First-principles data

GGA-PBEsol predicts that the (110) AgCu3 surface (P4/mmm) (film thickness 9.5 Å) has a density of states N(E) averaged over approximately E_F ± 0.2 eV of 0.262 states/eV per atom.

HSE gives the (100) surface of MoPt4 (I4/m) (9.3 Å film) a density of states N(E) averaged over approximately E_F ± 0.2 eV of 0.591 states/eV per atom.

r²SCAN predicts that the (10-10) Nb2PdAl3 surface (P63/mmc) (film thickness 13.5 Å) has a density of states N(E) averaged over approximately E_F ± 0.2 eV of 0.540 states/eV per atom.

DFT-LDA predicts that the (110) Ir3PtAl4 surface (P4/mmm) (film thickness 10.3 Å) has a density of states N(E) averaged over approximately E_F ± 0.2 eV of 0.464 states/eV per atom.

GGA-PBEsol gives the (100) HfZr2CN2 surface (I4/mmm) (film thickness 9.7 Å) a density of states N(E) averaged over approximately E_F ± 0.2 eV of 0.384 states/eV per atom.

HSE03 gives the (0001) Mg3YSc3 surface (P63/m) (film thickness 10.5 Å) a density of states N(E) averaged over approximately E_F ± 0.2 eV of 1.404 states/eV per atom.

HSE predicts that a thin (101)-oriented layer of Hf3Zn2In (~12 Å slab cut parallel to {301} of the tetragonal parent structure, with Al occupying the outermost Zn sites) has a density of states N(E) averaged over approximately E_F ± 0.2 eV of 0.642 states/eV per atom.

GGA-PBEsol gives the (110) YScAuAg surface (P4mm) (film thickness 7.3 Å) a density of states N(E) averaged over approximately E_F ± 0.2 eV of 0.946 states/eV per atom.

r²SCAN gives the (11-20) Nb4GaC2P surface (P-6m2) (film thickness 8.0 Å) a density of states N(E) averaged over approximately E_F ± 0.2 eV of 0.597 states/eV per atom.

HSE gives LaFeSi3 (I4mm) a density of states N(E) averaged over approximately E_F ± 0.2 eV of 0.329 states/eV per atom.

r²SCAN gives a thin (0001)-oriented layer of HfSi2 (~11 Å thick) a density of states N(E) averaged over approximately E_F ± 0.2 eV of 0.361 states/eV per atom.

HSE predicts that the (101) Ca5Zn4Ga surface (P4/mmm) (film thickness 10.6 Å) has a density of states N(E) averaged over approximately E_F ± 0.2 eV of 0.443 states/eV per atom.

HSE gives Zr5Fe4Co (P4/mmm) a density of states N(E) averaged over approximately E_F ± 0.2 eV of 0.525 states/eV per atom, a spin polarization P close to the Fermi level of -4.62 % and a largest local spin magnetic moment μ_spin of 2.617 μ_B.

GGA-PBEsol predicts that the (100) surface of PtZn3 (I4/mmm) (3.7 Å film) (remark: doubtful) has a density of states N(E) averaged over approximately E_F ± 0.2 eV of 0.360 states/eV per atom.

r²SCAN gives a thin (100)-oriented layer of MnCo4Ni4 (ca. 11 Å thick, in the ordered crystal's own setting, outermost Ni sites occupied by Pt) a density of states N(E) averaged over approximately E_F ± 0.2 eV of 0.884 states/eV per atom, a spin polarization P close to the Fermi level of -73.17 % and a largest local spin magnetic moment μ_spin of 3.752 μ_B.

r2SCAN+SOC predicts that the (010) Y6ZnSe5 surface (C2/m) (film thickness 12.1 Å) has a density of states N(E) averaged over approximately E_F ± 0.2 eV of 0.433 states/eV per atom.

DFT-LDA predicts that the (11-20) surface of SrMgZn2 (R-3m) (6.9 Å film) has a density of states N(E) averaged over approximately E_F ± 0.2 eV of 0.798 states/eV per atom.

HSE12 gives PtNi2Si3 (R3m) a density of states N(E) averaged over approximately E_F ± 0.2 eV of 0.309 states/eV per atom.

vdW-DF3-opt1 predicts that the (101) BaLa2O2 surface (I4/mmm) (film thickness 8.1 Å) has a density of states N(E) averaged over approximately E_F ± 0.2 eV of 1.082 states/eV per atom.

DFT-LDA predicts that the (10-10) surface of Ti2Al (P63/mmc) (3.9 Å film) has a density of states N(E) averaged over approximately E_F ± 0.2 eV of 2.239 states/eV per atom.

GGA-PBEsol gives the (11-20) ordered InTe0.4Se0.4S0.2 surface (R3m) (film thickness 4.2 Å) a density of states N(E) averaged over approximately E_F ± 0.2 eV of 0.147 states/eV per atom.

r²SCAN predicts that a thin (10-10)-oriented layer of MgScCu2 (ca. 11 Å thick, in the ordered crystal's own setting, outermost Cu sites occupied by Au) has a density of states N(E) averaged over approximately E_F ± 0.2 eV of 0.659 states/eV per atom.

vdW-DF-C09 predicts that the (110) surface of Sc5Pt4Ga (P4/mmm) (9.3 Å film) has a density of states N(E) averaged over approximately E_F ± 0.2 eV of 0.496 states/eV per atom.

HSE predicts that a thin (11-20)-oriented layer of MgZnIn (≈9 Å thick, In → Al substitution at the outermost In sites) has a density of states N(E) averaged over approximately E_F ± 0.2 eV of 0.417 states/eV per atom.